| Formula | Symmetry | System | Method | Remark | Substitution energy [eV] |
|---|---|---|---|---|---|
| U2PN2 | #164 | Se substituting for P (Se_{P}), site fraction 1/6 | DFT-r2SCAN | doubtful: it includes the strain energy of another functional's geometry | -0.82 |
| Ge9Si5 | #8 | Sn substituting for Si (Sn_{Si}) (site 2 of 5), site fraction 1/15 | DFT-HSE06 | doubtful: it includes the strain energy of another functional's geometry | 0.30 |
| tetragonal perovskite lead(II) titanate | - | As substituting for Ti (As_{Ti}), site fraction 1/8 | DFT-HSE06 | - | 7.45 |
| Ba3Sb2O | #55 | Pb substituting for Sb (Pb_{Sb}) (site 2 of 2), site fraction 1/16 | DFT-HSE06 | doubtful | 1.52 |